Calculated properties

formula	system	method	remark	result
amorphous oxide of In and Zn in the atomic ratio 2:1	O atom (bonded to 4 In; 2.43 Å from the defect) at interstitial H (charge +1; as a hydroxyl; nearest metals Zn at 2.5 Å, In at 2.6 Å, In at 2.6 Å, Zn at 2.7 Å and In at 2.8 Å)	LAK on r²SCAN geometries	such values missed their lab check; a learned potential made the glass; the sign means little, as η is near 1	quadrupole coupling C_Q of ¹⁷O 1.51 MHz
amorphous Ga-Zn oxide (Ga:Zn = 2:1)	O atom (bonded to 2 Ga and 2 Zn; 2.65 Å from the defect) at interstitial H (charge -1; as H on metal; nearest metals Ga at 1.6 Å, Zn at 1.9 Å, Ga at 3.0 Å, Ga at 3.3 Å and Ga at 3.6 Å)	LAK on r²SCAN geometries	such values missed their lab check; a learned potential made the glass; usually not the lowest form at this charge; includes a lasting rearrangement of the glass; the sign means little, as η is near 1	quadrupole coupling C_Q of ¹⁷O 1.64 MHz
amorphous In₂O₃	O atom (bonded to 4 In at 2.14 to 2.29 Å) (the lower in coupling of 2 such), pristine, quenched model 5	DFT-r2SCAN	such values missed their lab check; a learned potential made the glass	quadrupole coupling C_Q of ¹⁷O -0.53 MHz; field-gradient asymmetry η 0.40
In-Ga-Zn oxide (amorphous, 1:3:2 metal atomic ratio)	O atom (bonded to 1 In and 2 Ga; 3.63 Å from the defect) at an O vacancy (charge +2; the missing O was bonded to 1 In, 2 Ga and 1 Zn; nearest metals In at 2.0 Å, Ga at 2.3 Å, Zn at 2.4 Å, Ga at 2.4 Å and In at 2.7 Å)	HSE06 on r²SCAN geometries	such values missed their lab check; a learned potential made the glass; includes a lasting rearrangement of the glass	quadrupole coupling C_Q of ¹⁷O 4.28 MHz
In-Ga-Zn oxide (amorphous, 5:1:6 metal atomic ratio)	O atom (bonded to 1 Ga and 3 Zn; 3.26 Å from the defect) at interstitial H (charge -1; as a hydroxyl; nearest metals Zn at 2.5 Å, Zn at 2.6 Å, Ga at 2.7 Å, In at 2.7 Å and In at 2.8 Å)	LAK on r²SCAN geometries	such values missed their lab check; a learned potential made the glass; it may ionize in a larger cell; metals trap two of the electrons, and in HSE06 such forms are almost never as stable as charge +1; includes a lasting rearrangement of the glass	quadrupole coupling C_Q of ¹⁷O -3.34 MHz
amorphous In-Ga-Zn oxide (In:Ga:Zn = 4:1:1)	O atom (bonded to 2 In and 1 Ga; 3.62 Å from the defect) at interstitial H (charge -1; as a hydroxyl; nearest metals Zn at 2.4 Å, In at 2.7 Å, In at 3.1 Å, Ga at 3.1 Å and Ga at 3.2 Å)	DFT-r2SCAN	such values missed their lab check; a learned potential made the glass; it may ionize in a larger cell; metals trap two of the electrons, and in HSE06 such forms are almost never as stable as charge +1; includes a lasting rearrangement of the glass	quadrupole coupling C_Q of ¹⁷O 4.33 MHz; field-gradient asymmetry η 0.26
amorphous In-Ga-Zn oxide (In:Ga:Zn = 3:1:2)	O atom (bonded to 1 In, 1 Ga and 2 Zn; 2.72 Å from the defect) at an O vacancy holding one H (charge -1; as H on metal; the missing O was bonded to 1 In and 3 Zn; nearest metals Zn at 1.7 Å, Zn at 1.9 Å, In at 2.0 Å, Zn at 2.1 Å and Zn at 3.3 Å)	LAK on r²SCAN geometries	such values missed their lab check; a learned potential made the glass; it may ionize in a larger cell; metals trap two of the electrons, and in HSE06 such forms are almost never as stable as charge +1	quadrupole coupling C_Q of ¹⁷O 2.16 MHz
amorphous InGaZnO4 of low density (5.53 g/cm³)	O atom (bonded to 1 In, 1 Ga and 1 Zn; to 1 In, 1 Ga and 2 Zn without the defect; 2.23 Å from the defect) at an O vacancy with one H 3.2 Å away (charge -1; as H on metal; the missing O was bonded to 3 In and 1 Ga; the metals nearest to the vacant site are Zn at 1.4 Å, In at 1.8 Å, In at 2.3 Å, Ga at 3.0 Å and Ga at 3.5 Å)	LAK on r²SCAN geometries	such values missed their lab check; a learned potential made the glass; metals trap two of the electrons, and in HSE06 such forms are almost never as stable as charge +1; includes a lasting rearrangement of the glass	quadrupole coupling C_Q of ¹⁷O 5.23 MHz
amorphous oxide of In and Ga in the atomic ratio 3:1	O atom (bonded to 3 In; to 4 In without the defect; 2.66 Å from the defect) at an O vacancy holding one H (charge -1; as H on metal; the missing O was bonded to 3 In and 1 Ga; nearest metals In at 1.9 Å, In at 2.0 Å, Ga at 2.1 Å, In at 2.7 Å and Ga at 3.7 Å)	LAK on r²SCAN geometries	such values missed their lab check; a learned potential made the glass; it may ionize in a larger cell; metals trap two of the electrons, and in HSE06 such forms are almost never as stable as charge +1	quadrupole coupling C_Q of ¹⁷O 6.21 MHz
In-Ga-Zn oxide (amorphous, 1:2:1 metal atomic ratio)	O atom (bonded to 2 In, 1 Ga and 1 Zn at 1.86 to 2.35 Å), pristine, quenched model 6	DFT-r2SCAN	such values missed their lab check; a learned potential made the glass	quadrupole coupling C_Q of ¹⁷O -3.49 MHz; field-gradient asymmetry η 0.53
In-Ga-Zn oxide (amorphous, 2:3:1 metal atomic ratio)	O atom (bonded to 1 In, 2 Ga and 1 Zn at 1.98 to 2.45 Å), pristine, quenched model 6	DFT-r2SCAN	such values missed their lab check; a learned potential made the glass	quadrupole coupling C_Q of ¹⁷O -1.49 MHz; field-gradient asymmetry η 0.61
amorphous oxide of Ga and Zn in the atomic ratio 1:2	O atom (bonded to 1 Ga and 3 Zn; 2.93 Å from the defect) at an O vacancy holding one H (charge +1; as H on metal; the missing O was bonded to 1 Ga and 3 Zn; nearest metals Zn at 1.8 Å, Zn at 1.9 Å, Zn at 2.8 Å, Ga at 3.0 Å and Zn at 3.2 Å)	LAK on r²SCAN geometries	such values missed their lab check; a learned potential made the glass; includes a lasting rearrangement of the glass	quadrupole coupling C_Q of ¹⁷O 4.10 MHz
In-Ga-Zn oxide (amorphous, 1:4:1 metal atomic ratio)	O atom (bonded to 3 Ga at 1.85 to 2.09 Å) (the higher in coupling of 2 such), pristine, quenched model 8	HSE06 on r²SCAN geometries	such values missed their lab check; a learned potential made the glass	quadrupole coupling C_Q of ¹⁷O 4.49 MHz
In-Ga-Zn oxide (amorphous, 3:2:1 metal atomic ratio)	O atom (bonded to 2 In and 1 Ga; 3.00 Å from the defect) at an O vacancy holding one H (charge +1; as H on metal; the missing O was bonded to 3 In and 1 Ga; nearest metals In at 2.1 Å, In at 2.3 Å, In at 2.3 Å, Ga at 2.4 Å and Ga at 3.7 Å)	LAK on r²SCAN geometries	such values missed their lab check; a learned potential made the glass	quadrupole coupling C_Q of ¹⁷O 4.75 MHz
amorphous oxide of In and Ga in the atomic ratio 2:1	O atom (bonded to 2 In and 1 Ga; 3.74 Å from the defect) at interstitial H (charge +1; as a hydroxyl; nearest metals In at 2.5 Å, In at 2.6 Å, In at 2.8 Å, Ga at 2.8 Å and In at 3.1 Å)	LAK on r²SCAN geometries	such values missed their lab check; a learned potential made the glass	quadrupole coupling C_Q of ¹⁷O 4.80 MHz
amorphous In-Ga oxide (In:Ga = 1:1)	O atom (bonded to 3 In; 3.28 Å from the defect) at an O vacancy (charge 0; the missing O was bonded to 3 In and 1 Ga; nearest metals Ga at 1.6 Å, In at 2.1 Å, In at 2.3 Å, In at 2.6 Å and In at 3.2 Å)	LAK on r²SCAN geometries	such values missed their lab check; a learned potential made the glass; the sign means little, as η is near 1	quadrupole coupling C_Q of ¹⁷O -4.14 MHz